Computed values

crystal & space group & case & experiment & method & remark & result \\
\hline
K2AgAuS2 & C2/m & (010) face, 12.6-Å-thick slab & - & r2SCAN & - & IP 4.8 eV \\
BaAs3 & P2_1/c & (010) face, 15.7-Å-thick slab & - & r2SCAN & - & electron work function 4.0 eV \\
TaPt2S3Se3 & P3m1 & neutral O interstitial, 36-atom cell, from the pure elements & - & HSE06+D3(BJ) & doubtful: it includes the strain energy of another functional's geometry & formation energy E_f -1.0 eV \\
Ru3Co5Si8 & R3 & Pt_{Co} center (next to 7 Si), 1/10 substitution & - & r2SCAN & doubtful: it includes the strain energy of another functional's geometry & substitution energy E_sub 0.3 eV \\
Pt2NiAg & - & (11-20) film, about 8 Å thick, with Zn for the outermost Ag & - & PBEsol & - & total magnetic moment per atom 0.3 μB per atom \\
NiAl7 & Fm-3m & - & - & r2SCAN+rVV10 & doubtful & density of states within about 0.4 eV of the Fermi energy 0.442 states/eV per atom \\
TiAl & R-3m & - & TiAl (P4/mmm): formation enthalpy -75 kJ/mol & PBEsol & - & ΔH_f -0.1 eV per atom \\
AlSiO3 & P-31m & - & - & SevenNet-l3i5 (machine-learned potential) & - & single-crystal elastic constant C44 42.56 GPa; isotropic Poisson ratio (VRH) 0.254; isotropic aggregate V_P 8.405 km/s; transverse acoustic velocity v_T in polycrystalline form 4.827 km/s; Debye temperature (elastic) 711.4 K \\
Pb7S4Se3 & Cm & neutral V_{Pb} center (site 6 of 7), 42-atom supercell & - & r2SCAN+rVV10 & - & computed widest gap in the density of states around E_F 0.778 eV; computed energy of the lowest unoccupied state relative to the highest occupied state 0.000 eV \\
MgZrRh & Pnma & - & - & PBEsol & - & density of states within about 0.4 eV of the Fermi energy 0.619 states/eV per atom \\
NiCr2O4 & I41/amd & Li substituting for Ni, 1 in 4 & - & r2SCAN & - & density of states within about 0.4 eV of the Fermi energy 0.490 states/eV per atom; spin polarization ratio near the Fermi energy 57.40 %; total spin moment per cell 29.01 μ_B; maximum local spin moment 2.814 μ_B \\
Ga4Al3As7 & R3 & neutral V_{As} center (next to 1 Al and 3 Ga), 42-atom simulation cell, with respect to the elemental phases & - & HSE06 & doubtful: it includes the strain energy of another functional's geometry & formation energy E_f 4.1 eV \\
Zr12Ir2Te3Se & P-6 & - & - & PET-OMat-S (machine-learned potential) & - & bulk modulus 109 GPa \\
LaInO3 & Imma & - & - & rVV10 & doubtful: it includes the strain energy of another functional's geometry & ΔH_f -2.7 eV per atom \\
Sc5Ga2N7 & C2/m & - & - & PBEsol & - & transverse acoustic velocity v_T in polycrystalline form 5.203 km/s; Debye temperature (elastic) 777.9 K \\
Cs2NaVO4 & P2_1/m & (010) face, 9.2-Å-thick slab & - & PBEsol & - & electron affinity χ 1.7 eV \\